Calculated properties

Sc3V7C8 [I4/m, #87]
functional: r²SCAN
shear modulus: 152 GPa
Young's modulus: 369 GPa